[PBEsol on rescaled RPBE geometries] cobalt (Co) in Fm3̄m, C in an interstitial position (Cᵢ), ferromagnetic, CH₄ and H₂ partial pressures of 1 bar each, assuming no compound formation (remark: the same calculation in RPBE missed its lab check on heats of solution; beyond the dilute limit, so only a formal value): common logarithm of the equilibrium C-to-host atom ratio in solid solution at 800 °C = 0.0